Task: estimate the r2SCAN result for an O atom (bonded to 1 In, 1 Ga and 1 Zn; 2.96 Å from the defect) at an O vacancy holding two H (charge 0; as two H on metals; the missing O was bonded to 2 In, 1 Ga and 1 Zn; nearest metals Ga at 1.7 Å, Zn at 2.1 Å, In at 2.5 Å, In at 2.8 Å and Ga at 2.9 Å) in reduced-density amorphous InGaZnO4 (ρ = 5.53 g cm⁻³) (remark: such values missed their lab check; a learned potential made the glass).
Answer: C_Q(¹⁷O) 5.69 MHz and EFG tensor asymmetry 0.29